Calculated properties

clean RuAl(110) surface after uptake of 23.9 H atoms/nm², removal of one surface atom as AlH3(g), simulation cell with a 1.00 nm² cross-section parallel to the surface; RPBE//r²SCAN+rVV10 (remark: not checked against measurements; an upper bound; its electronic state is in doubt; r2SCAN+rVV10's magnetism here may be an artefact); removal energy (at the easiest site found, with any ligands taken from the surface): 4.59 eV
HF/MgO(100) (11.4 molecules nm⁻² adsorbed on the clean surface), removal of one surface atom as H2O(g), simulation cell with a 1.41 nm² cross-section parallel to the surface; RPBE//r²SCAN+rVV10 (remark: not checked against measurements; a rebuilt layer, which a real surface needn't reach; an upper bound); removal energy (at the easiest site found, with any ligands taken from the surface): 3.16 eV